Computed values

Crystal & Symmetry & Case & Functional & Remark & Result & experiment \\
\hline
tetragonal Zn$_4$Te$_2$SeS & #111 & neutral antisite S on the Se sublattice, 32-atom supercell, referenced to the pure elements & PET-MAD-S 1.6 (machine-learned potential) & - & formation energy -0.13 eV & - \\
rhombohedral Ti$_4$C$_3$ & #166 & N-for-C substitution (6-fold site), sublattice concentration 1/12 & GGA-PBE & - & substitution energy -1.28 eV & - \\
rhombohedral GaScAl$_2$O$_6$ & #146 & - & PW91 & - & electron effective mass 0.46 m_e & - \\
ThCr2Si2-type ScCo$_2$Si$_2$(100) slab & - & 7.5 Å thick & LDA & - & density of states within about 0.2 eV of the Fermi level 0.683 states/eV per atom & - \\
rhombohedral strontium titanium oxide & #160 & vanadium-for-Ti substitution, 14.3% V-doped & GGA-PBEsol & - & theoretical widest gap near the Fermi level 1.457 eV; theoretical gap between filled and empty levels 0.000 eV & undoped SrTiO3 (cubic perovskite): band gap 3.25 eV (indirect) \\
cubic NiIr$_3$ & #221 & - & SevenNet-l3i5 (machine-learned potential) & - & transverse speed of sound in a polycrystal 2.394 km/s; elastic Debye temperature 335.2 K & - \\
monoclinic MgZn$_2$O$_3$ & #8 & Y-for-Mg substitution, sublattice concentration 1/6 & LDA & - & substitution energy -0.61 eV & - \\
orthorhombic WCrSi$_4$(100) slab & #65 & 9.0 Å thick & GGA-PBEsol & doubtful & density of states within about 0.2 eV of the Fermi level 0.646 states/eV per atom & - \\